According to PET-OMat-S (machine-learned potential), NNi2Si2Sr [I4/mmm] has a VRH shear modulus G of 55.17 GPa, a Young's modulus (Voigt–Reuss–Hill average) of 144.0 GPa, an elastic modulus C11 of 175.2 GPa, an elastic modulus C12 of 70.91 GPa, an elastic modulus C13 of 92.73 GPa and an elastic modulus C33 of 285.1 GPa.
According to DFT-r2SCAN, Bi incorporated on the Se sublattice (BiSe) (3-fold site) in γ-GeSe4Sr2 (1-in-16 replacement) has a total spin magnetic moment of the cell of 1 Bohr magnetons and a highest spin moment of any atom of 0.313 Bohr magnetons.
At the DFT-r2SCAN level, FeCuBi2O6 (iron copper bismuth oxide) [R3] (remark: not the ground state; doubtful) shows a highest spin moment of any atom of 3.633 Bohr magnetons.
According to PET-MAD-S 1.6 (machine-learned potential), a neutral Ta interstitial in TaNbC2 [P31m] (36-atom cell, from the pure elements) has a formation energy of 2.71 eV.
At the DFT-HSE06 level, BaNiCu2 [R-3m] (remark: doubtful: it includes the strain energy of another functional's geometry) shows a formation energy from the elements of 0.03 eV/atom.
According to DFT-HSE06, Ta incorporated on the Zr sublattice (TaZr) in Zr-Ti-In compound Zr2TiIn [P4/mmm] (1-in-16 replacement) has a near-Fermi-level density of states (DOS, window half-width ≈ 0.4 eV) of 0.790 states/eV per atom.
At the DFT-PBEsol level, LaMnTiGe2 (lanthanum manganese titanium germanide) [I-4m2] shows a formation energy from the elements of -0.61 eV/atom.
According to MS-PBEl, the (110) facet of Ba8Au2P (barium gold phosphide) [C2/m] (slab thickness = 15.9 Å) has a WF of 2.12 eV.
According to DFT-r2SCAN, the (001) facet of Ti4SnTe8 (titanium tin telluride) [F-43m] (slab thickness = 11.2 Å) has a magnetic moment of 0.26 μB/atom.
According to DFT-PBEsol, the (10-10) facet of Y-Rh-Ga-Sn compound Y3RhGa3Sn2 [P-62m] (slab thickness = 6.2 Å) has a surface energy γ of 1.03 J/m².
At the r2SCAN+D3(BJ) level, Hg incorporated on the Ag sublattice (HgAg) in silver tricyanomethanide (AgC4N3) [Ima2] (1-in-4 replacement) shows a unit-cell edge length a of 7.827 angstrom, a c-axis length of 6.365 angstrom, a mean distance between the dopant and its 3 nearest neighbours of 2.559 angstrom and a ΔV_atom/V_atom of 3.673 %.
At the DFT-PBEsol level, a neutral vacant Pd site (VPd) in Pd2NiTe6 (palladium nickel telluride) [P-31m] (27-atom simulation cell) shows a near-Fermi-level density of states (DOS, window half-width ≈ 0.4 eV) of 0.524 states/eV per atom.